Calculated properties

At the r2SCAN+U level, a (11̄0)-oriented Mg₄NbV₄P₁₅O₄₈ surface in P1, #1 (remark: may be polar) shows a γ_surf of 1.0 J/m2.
According to r2SCAN meta-GGA, a (0001)-oriented Hf₃Zr₂Pb₂B₈ surface in P6̄m2, #187 has a γ_surf of 0.2 J/m2.
According to r2SCAN meta-GGA, a (001)-oriented Ru₂Si surface in Pnma, #62 has a γ_surf of 2.5 J/m2.
According to r2SCAN meta-GGA, the (100) facet of Lu₂W₃O₁₂ (lutetium tungstate) in Pbcn, #60 has a γ_surf of 0.4 J/m2.
According to r2SCAN meta-GGA, a (011̄1)-oriented W₃₅C₃₇ surface in P3m1, #156 has a γ_surf of 3.6 J/m2.
At the r2SCAN meta-GGA level, the (111) surface of ZrPt in Cmcm shows a γ_surf of 1.6 J/m2.
At the r2SCAN meta-GGA level, a (123)-oriented Mg₈Ga₁₁Sn₈As₂₇ surface in I4̄, #82 (remark: may be polar) shows a γ_surf of 0.7 J/m2.
At the r2SCAN+rVV10 level, a (101̄1)-oriented Ca₃Th₃F₁₆ surface in P321, #150 (remark: perhaps lowered by a distortion) shows a γ_surf of 0.9 J/m2.
According to r2SCAN meta-GGA, a (103)-oriented Fe₃Ga₂ surface in I4/mmm, #139 has a γ_surf of 1.6 J/m2.
According to r2SCAN meta-GGA, a (112̄0)-oriented Li₃Ta₈Ru₃Ir₅Sn₃Ge₅ surface in R3m, #160 has a γ_surf of 2.2 J/m2.
According to r2SCAN meta-GGA, a (100)-oriented TiCuAg₂ surface in Pmmn, #59 has a γ_surf of 1.4 J/m2.
According to r2SCAN meta-GGA, a (211)-oriented zincblende cadmium(II) selenide surface has a γ_surf of 0.5 J/m2.
At the r2SCAN meta-GGA level, the (110) surface of Ti6Co7Al16 in Fm-3m shows a γ_surf of 2.0 J/m2.
According to r2SCAN meta-GGA, the (101̄2) facet of Tl₂S₃ (thallic sulfide) in P3m1, #156 (remark: may be polar) has a γ_surf of 0.2 J/m2.
According to r2SCAN meta-GGA, the (114) surface of MgBeSn2P4 in I-4 (remark: may be polar) has a γ_surf of 0.9 J/m2.
According to r2SCAN meta-GGA, a (101)-oriented Ca₄NiAu₇ surface in Pm, #6 (non-spin-polarized) has a γ_surf of 0.8 J/m2.